First-principles data

* Cu2ZnGeS2Te2 [P1]: DFT-PBEsol onset of strong absorption (10 per μm) 1.034 eV, reflectance at 589 nm 31.47 %, refractive index at 589 nm 3.318, extinction coefficient at 589 nm 0.850, refractive index at 193 nm 1.769, extinction coefficient at 193 nm 2.150
* Pb2SeTe [I4_1/amd]: optB88-vdW onset of strong absorption (10 per μm) 1.333 eV, reflectance at 589 nm 68.61 %, refractive index at 589 nm 6.000, extinction coefficient at 589 nm 5.239, refractive index at 193 nm 1.294, extinction coefficient at 193 nm 1.214
* ZnTe [C222]: EV93 onset of strong absorption (10 per μm) 2.307 eV, reflectance at 589 nm 38.58 %, refractive index at 589 nm 4.264, extinction coefficient at 589 nm 0.242, refractive index at 193 nm 1.123, extinction coefficient at 193 nm 2.258; vs expt.: ZnTe (F-43m): refractive index 3.1 (300 K, near band gap, long-wavelength side)
* LaBiO2Br2 [P4mm]: r2SCAN+rVV10 onset of strong absorption (10 per μm) 4.014 eV, reflectance at 589 nm 17.48 %, refractive index at 589 nm 2.437, extinction coefficient at 589 nm 0.000, refractive index at 193 nm 2.170, extinction coefficient at 193 nm 1.898
* AgGaP2Se4S2 [C2]: mTASK onset of strong absorption (10 per μm) 3.262 eV, reflectance at 589 nm 22.70 %, refractive index at 589 nm 2.816, extinction coefficient at 589 nm 0.101, refractive index at 193 nm 2.435, extinction coefficient at 193 nm 1.368
* Mg4SnS3Te2 [Cm]: MN15-L onset of strong absorption (10 per μm) 2.248 eV, reflectance at 589 nm 32.51 %, refractive index at 589 nm 3.651, extinction coefficient at 589 nm 0.086, refractive index at 193 nm 2.156, extinction coefficient at 193 nm 2.076
* InGaAlAsSb2 [P1]: hybrid DFT (HSE06) onset of strong absorption (10 per μm) 2.074 eV, reflectance at 589 nm 39.13 %, refractive index at 589 nm 4.275, extinction coefficient at 589 nm 0.518, refractive index at 193 nm 1.122, extinction coefficient at 193 nm 2.549
* Y4N2STeSe [Cm]: DFT-PBEsol onset of strong absorption (10 per μm) 2.420 eV, reflectance at 589 nm 28.50 %, refractive index at 589 nm 3.280, extinction coefficient at 589 nm 0.176, refractive index at 193 nm 2.028, extinction coefficient at 193 nm 1.883
* Sr2TeSe5 [Cmm2]: mTASK onset of strong absorption (10 per μm) 2.779 eV, reflectance at 589 nm 25.84 %, refractive index at 589 nm 3.064, extinction coefficient at 589 nm 0.104, refractive index at 193 nm 1.801, extinction coefficient at 193 nm 1.088
* LuTaN2O [Fmmm]: hybrid DFT (HSE06) onset of strong absorption (10 per μm) 2.436 eV, reflectance at 589 nm 27.50 %, refractive index at 589 nm 3.204, extinction coefficient at 589 nm 0.060, refractive index at 193 nm 2.186, extinction coefficient at 193 nm 1.617
* SiSbTe3 [R-3]: r2SCAN+D3(BJ) onset of strong absorption (10 per μm) 1.382 eV, reflectance at 589 nm 46.95 %, refractive index at 589 nm 4.557, extinction coefficient at 589 nm 1.865, refractive index at 193 nm 1.410, extinction coefficient at 193 nm 2.091
* Cd8S6TeSe [Pm]: hybrid DFT (HSE06) onset of strong absorption (10 per μm) 3.422 eV, reflectance at 589 nm 17.64 %, refractive index at 589 nm 2.444, extinction coefficient at 589 nm 0.092, refractive index at 193 nm 2.605, extinction coefficient at 193 nm 1.520
* PbZrO3 [R-3c]: DFT (r2SCAN) onset of strong absorption (10 per μm) 3.629 eV, reflectance at 589 nm 19.24 %, refractive index at 589 nm 2.563, extinction coefficient at 589 nm 0.000, refractive index at 193 nm 2.466, extinction coefficient at 193 nm 1.808; vs expt.: PbZrO3 (Pbam): refractive index 2.18 (at 589 nm, middle principal value)
* GaAl4As2Sb3 [Cm]: hybrid DFT (HSE06) onset of strong absorption (10 per μm) 2.567 eV, reflectance at 589 nm 32.27 %, refractive index at 589 nm 3.626, extinction coefficient at 589 nm 0.121, refractive index at 193 nm 1.139, extinction coefficient at 193 nm 2.577
* Ba2SiGeN4 [I-4]: DFT (r2SCAN) onset of strong absorption (10 per μm) 3.474 eV, reflectance at 589 nm 18.40 %, refractive index at 589 nm 2.502, extinction coefficient at 589 nm 0.000, refractive index at 193 nm 2.525, extinction coefficient at 193 nm 1.421
* Si4PN3 [C2/m]: r2SCAN0 onset of strong absorption (10 per μm) 3.160 eV, reflectance at 589 nm 21.17 %, refractive index at 589 nm 2.700, extinction coefficient at 589 nm 0.099, refractive index at 193 nm 2.549, extinction coefficient at 193 nm 1.099
* Ba3As2S8 [P-3m1]: SG4 onset of strong absorption (10 per μm) 2.985 eV, reflectance at 589 nm 22.31 %, refractive index at 589 nm 2.784, extinction coefficient at 589 nm 0.120, refractive index at 193 nm 2.143, extinction coefficient at 193 nm 2.033
* K2NaLiAg4I8 [P222]: DFT (r2SCAN) onset of strong absorption (10 per μm) 3.373 eV, reflectance at 589 nm 13.21 %, refractive index at 589 nm 2.142, extinction coefficient at 589 nm 0.000, refractive index at 193 nm 2.098, extinction coefficient at 193 nm 1.123
* Cs2CuAuCl6 [I4/mmm]: LC-ωPBE onset of strong absorption (10 per μm) 5.931 eV, reflectance at 589 nm 10.70 %, refractive index at 589 nm 1.972, extinction coefficient at 589 nm 0.000, refractive index at 193 nm 2.718, extinction coefficient at 193 nm 1.706
* Co3RhAs4S4 [R3]: DSH (remark: doubtful: the result may have an error that comes from the set-up or the analysis) onset of strong absorption (10 per μm) 3.182 eV, reflectance at 589 nm 35.41 %, refractive index at 589 nm 3.939, extinction coefficient at 589 nm 0.000, refractive index at 193 nm 2.352, extinction coefficient at 193 nm 2.654
* ScNbO4 [Cmcm]: DFT (r2SCAN) onset of strong absorption (10 per μm) 4.942 eV, reflectance at 589 nm 12.65 %, refractive index at 589 nm 2.104, extinction coefficient at 589 nm 0.000, refractive index at 193 nm 2.335, extinction coefficient at 193 nm 1.245
* FeOsIn6 [Pmn2_1]: DFT-PBEsol onset of strong absorption (10 per μm) 0.724 eV, reflectance at 589 nm 49.70 %, refractive index at 589 nm 4.936, extinction coefficient at 589 nm 2.004, refractive index at 193 nm 0.732, extinction coefficient at 193 nm 2.433
* Sc2InF7 [Cmmm]: hybrid DFT (HSE06) onset of strong absorption (10 per μm) 5.729 eV, reflectance at 589 nm 6.218 %, refractive index at 589 nm 1.664, extinction coefficient at 589 nm 0.000, refractive index at 193 nm 2.100, extinction coefficient at 193 nm 0.602
* NaAg3Al2B2S8 [C2]: DFT (r2SCAN) onset of strong absorption (10 per μm) 3.528 eV, reflectance at 589 nm 19.12 %, refractive index at 589 nm 2.554, extinction coefficient at 589 nm 0.000, refractive index at 193 nm 2.414, extinction coefficient at 193 nm 1.438